Calculated properties

Crystal  Space group  Case  Method  Result
HgLi2Na5  P4/mmm, no. 123  element: O  r²SCAN  theoretical Eg (O-filled) 0.00 eV
Rb3TaSe4  Pnma  -  r²SCAN+rVV10  magnetic moment 0.00 μ_B/atom
RhTe6Br3  R-3c, no. 167  -  G0W0@r²SCAN (with r²SCAN's spin-orbit coupling added)  theoretical smallest direct gap from G0W0 with spin-orbit coupling 1.72 eV; theoretical offset of the smallest direct gap above the band gap in G0W0 with SOC 0.23 eV
ZrYSb  I4/mmm, no. 139  -  r²SCAN+rVV10  E_form -0.96 eV atom⁻¹
Hf2BN  R-3m, no. 166  -  phonons alone in PBEsol, at 300 K  electronic mean free path ℓ at T = 300 K 13.8 nm
PbZnCa  P63mc, no. 186  -  r²SCAN  volumetric mass density 6.98 g/cm³; ΔE vs. competing phases -12 meV/atom; E_coh 2.62 eV atom⁻¹; density of states at the Fermi level 0.10 per eV per atom
half-Heusler CdLiAs  -  temperature: 300, grain: 50  r²SCAN  LTC in the direction of easiest heat flow at 300 K from the phonon Boltzmann equation at the r2SCAN level 7.51 W/(m K); lattice contribution to the thermal conductivity at 300 K (directional average, single isotope per element, r2SCAN + BTE) 7.70 W/(m K); 4-phonon to total scattering rate ratio for heat-carrying modes (phonon BTE, r2SCAN, 300 K) 22 %; cutoff MFP giving half of the total lattice thermal conductivity at 300 K by the BTE with the r2SCAN meta-GGA 262.8 nm; phononic thermal conductivity κph parallel to the crystallographic a axis at 300 K from the BTE at the r2SCAN level 7.51 W/(m K); lattice thermal conductivity along the b axis at 300 K (BTE, r2SCAN) 7.51 W/(m K)
Sr3Tl2H2  I4/mmm  -  r²SCAN+rVV10  E_form -0.59 eV atom⁻¹